{"compound": "tetragonal silicon disulfide", "method": "a calculation of masses (PBEsol's bands fitted to HSE06's, without spin-orbit coupling)", "assured m*_DOS,e (HSE06) [m_0]": 0.48}
{"compound": "CaGe2As2S2", "space_group": "P-3m1", "method": "a calculation of masses (PBEsol's bands fitted to HSE06's, without spin-orbit coupling)", "assured m*_DOS,e (HSE06) [m_0]": 0.14, "limited electron m*_DOS (HSE06) [m_0]": 0.14}
{"compound": "InBr", "space_group": "Fm-3m", "method": "a calculation of masses (PBEsol's bands fitted to HSE06's, without spin-orbit coupling)", "assured m*_DOS,e (HSE06) [m_0]": 0.78, "limited electron m*_DOS (HSE06) [m_0]": 0.78}
{"compound": "Cd2GeSe4", "space_group": "I-42m", "method": "a calculation of masses (PBEsol's bands fitted to HSE06's, without spin-orbit coupling)", "assured m*_DOS,e (HSE06) [m_0]": 0.20, "limited electron m*_DOS (HSE06) [m_0]": 0.20}